Simulation summary

| crystal | space group | method | calculated width of the largest electronic gap close to EF [eV] | calculated gap between the highest occupied and lowest unoccupied levels [eV] |
|---|---|---|---|---|
| ClI | Cm | HSE06+D3 | 3.168 | 3.168 |